Calculated properties

ZrBe2 [P6/mmm], (10-12) surface by DFT-r2SCAN -> surface energy 2.23 J/m2
HfZnAl [#74], (010) surface by DFT-r2SCAN -> surface energy 1.88 J/m2
Ra$_5$YO$_6$ [#12], (131) surface by DFT-r2SCAN -> surface energy 0.30 J/m2
Ta3Ge [P42/n], (110) surface by r2SCAN+rVV10 -> surface energy 2.38 J/m2
Sn$_3$(P$_2$O$_7$)$_2$ [#14], (010) surface by DFT-r2SCAN (remark: perhaps lowered by a distortion) -> surface energy 0.43 J/m2
AgCu$_2$SbTe$_4$ [#121], (112) surface by DFT-r2SCAN -> surface energy 0.28 J/m2
Mo$_4$FeB$_3$ [#140], (114) surface by DFT-r2SCAN -> surface energy 3.35 J/m2
Li$_3$MgAg$_6$ [#99], (105) surface by DFT-r2SCAN -> surface energy 0.80 J/m2